ScAgCuGa (space group F-43m) by DFT-PBEsol -> maximum zone-centre vibrational frequency of the computational cell 237.1 cm-1, Voigt-Reuss-Hill Poisson ratio ν$_{VRH}$ 0.392
Ti3Nb3Si2 (space group Pmm2), 1 + 1 superlattice by PET-MAD-S 1.6 (machine-learned potential) -> maximum zone-centre vibrational frequency of the computational cell 348.5 cm-1
LaAu2Sn2 (space group P4/nmm) by PET-MAD-S 1.6 (machine-learned potential) -> maximum zone-centre vibrational frequency of the computational cell 191.0 cm-1
ordered KIn$_{0.5}$Ga$_{0.5}$S$_{2}$ (space group No. 5), 1:1 superlattice by PET-OMat-S (machine-learned potential) -> maximum zone-centre vibrational frequency of the computational cell 355.4 cm-1